Calculated properties

hydroxylated m-ZrO₂(-111) slab with 4.5 bridge-bonded OH per nm² of surface, surface O atom (bonded to 3 Zr, and to Si of the adsorbate; 0.8 Å below the adsorbate-free surface's top heavy atom) beside intact adsorbed SiHCl3, surface coverage 0.75 nm⁻² by r²SCAN on r²SCAN+rVV10 geometries (remark: at best metastable, as a reacted form is lower; a bond of the surface opens) → O Bader charge (ground state) -1.48 e, final-state Bader charge of O, including the core-hole charge -0.91 e
Ga vacancy near the interface of a SiO₂ layer on a GaN(1-100) substrate, 3.4 Å into the GaN from interface 2, site bonded to 4 N by hybrid DFT (HSE06) (remark: one site in one model; the defect moves or rebonds away from this site; this method missed its lab check; includes rebonding) → vertical CTL from q = +3 to q = +2 with respect to the GaN VBM 2.28 eV, Franck-Condon relaxation energy in charge state +2 after the vertical transition from +3 1.39 eV, vertical CTL from q = +2 to q = +3 with respect to the GaN VBM 0.05 eV, Franck-Condon relaxation energy in charge state +3 after the vertical transition from +2 0.84 eV, total mass-weighted displacement, +3/+2 15.1 amu^½ Å
O vacancy near the HfO₂/Ga-terminated GaAs(001) interface, 3.5 Å into the amorphous HfO2 from interface 2, the lower cation-terminated (001) face of GaAs against HfO2, at a site bonded to 2 Hf by hybrid DFT (HSE06) (remark: one site in one model; the defect moves or rebonds away from this site) → net spin magnetic moment in charge state +2 0.00 Bohr magnetons, minimum Hf–Hf distance across the vacancy (q = +2) 4.01 Å
hexagonal lanthanum sesquioxide, Hf substitutional on La complexed with a La-site vacancy (Hf_La–V_La), charge 0, on the O site with 4 La at 2.37 to 2.45 Å, atom: O with 1 O at 1.49 Å, 1 Hf at 2.23 Å and 2 La at 2.50 to 2.58 Å, part of the defect by DFT (r2SCAN) → net Bader charge on O in the ground state -0.77 e